{"formula": "Rb₂AgIrBr₆", "sg": "I4/m", "xc": "HSEsol", "total magnetic moment per atom [μB per atom]": 0.0}
{"formula": "RbLiHg₂Br₆", "sg": "P1", "xc": "r2SCAN+rVV10", "V/N [Å³/atom]": 31}
{"formula": "FeSc4I4", "sg": "Ibam", "xc": "r2SCAN+rVV10", "computed Eg [eV]": 0.7}
{"formula": "WCrRe₂B₂", "sg": "Fmm2", "xc": "DFT (r2SCAN)", "computed Eg [eV]": 0.0}
{"formula": "Mg5TeO6(TeO3)2", "sg": "P3", "xc": "hybrid DFT (HSE06)", "computed Eg [eV]": 4.9}
{"formula": "LiLa(SO₄)₂", "sg": "P-3m1", "xc": "DFT (r2SCAN)", "formation energy from the elements [eV per atom]": -2.2}
{"formula": "SbSI", "sg": "Pnma", "xc": "DFT (r2SCAN)", "formation energy from the elements [eV per atom]": -0.3, "expt.": "SbSI (phase not stated): formation enthalpy = -25.4 kcal/mol, or -0.367 eV/atom (vapour pressure measurement)"}
{"formula": "PtBe2Al", "sg": "I4/mmm", "xc": "DFT (r2SCAN)", "total magnetic moment per atom [μB per atom]": 0.0}
{"formula": "CsBaSb", "sg": "Pnma", "xc": "r2SCAN+rVV10", "total magnetic moment per atom [μB per atom]": 0.0}
{"formula": "FeSbO₃", "sg": "R3m", "xc": "r2SCAN+U fit to orders", "magnon band width W_mag (fit to spin configurations) [meV]": 76, "paramagnetic Curie temperature θp by total-energy mapping of magnetic orders [K]": -859, "spin-wave velocity (total-energy mapping) [km s⁻¹]": 27.6, "Néel temperature in the mean-field approximation from a fit to the energies of magnetic configurations [K]": 690}
{"formula": "NaHg₂TaF₆", "sg": "Fm-3m", "xc": "DFT (r2SCAN)", "total magnetic moment per atom [μB per atom]": 0.0}
{"formula": "KCrFeP₂", "sg": "P4/nmm", "xc": "DFT (r2SCAN)", "formation energy from the elements [eV per atom]": -0.5}